First-principles data

r²SCAN gives cubic La4Rh7Sb6 (Im-3m) a quadrupole coupling size (Sb) of 165 MHz and a highest NQR line (Sb) of 49.5 MHz.

r²SCAN gives tetragonal TiPd5In2 (I4/mmm) a quadrupole coupling size (In) of 133 MHz and a highest NQR line (In) of 22.2 MHz.

r2SCAN+rVV10 gives La3ScSb5 (P63/mcm) a quadrupole coupling size (Sc) of 3.48 MHz and a highest NQR line (Sc) of 0.747 MHz.

r²SCAN predicts that tetragonal Sc2MgCu2 (P4/mbm) has a quadrupole coupling size (Mg) of 8.68 MHz, a highest NQR line (Mg) of 2.60 MHz, a field gradient Vzz (Cu) of 3.88 ×10²¹ V/m², a field gradient's asymmetry (Cu) of 0.91, a quadrupole coupling size (Cu) of 20.6 MHz and a highest NQR line (Cu) of 11.6 MHz.

r2SCAN+U+rVV10 predicts that trigonal SrMn2Cl6 (P-31m) has a quadrupole coupling size (Mn) of 0.926 MHz, a highest NQR line (Mn) of 0.278 MHz, a field gradient Vzz (Cl) of -6.64 ×10²¹ V/m², a field gradient's asymmetry (Cl) of 0.06, a quadrupole coupling size (Cl) of 13.1 MHz and a highest NQR line (Cl) of 6.56 MHz.

r²SCAN gives SrIrPdGa2 (P4/nmm) a quadrupole coupling size (Pd) of 124 MHz and a highest NQR line (Pd) of 37.3 MHz.

r²SCAN predicts that Ba2HfO4 (I4/mmm) has a quadrupole coupling size (Hf) of 303 MHz and a highest NQR line (Hf) of 65.0 MHz.

r2SCAN+U gives orthorhombic InTi2F8 (Immm) a quadrupole coupling size (Ti) of 2.49 MHz and a highest NQR line (Ti) of 0.532 MHz.

r2SCAN+U gives LaMnFeO5 (Pbam) a quadrupole coupling size (Mn) of 25.6 MHz, a highest NQR line (Mn) of 7.05 MHz, a field gradient Vzz (Fe) of 5.92 ×10²¹ V/m² and a field gradient's asymmetry (Fe) of 0.43.

r2SCAN+U gives In3V2F9 (R-3c) a quadrupole coupling size (V) of 10.1 MHz and a highest NQR line (V) of 2.17 MHz.

r²SCAN gives La2Ni4SbAs3 (P-4m2) a quadrupole coupling size (Sb) of 282 MHz and a highest NQR line (Sb) of 84.7 MHz.

r²SCAN gives Ba2RhPdGa6 (R-3m) a quadrupole coupling size (Ga) of 35.9 MHz and a highest NQR line (Ga) of 18.7 MHz.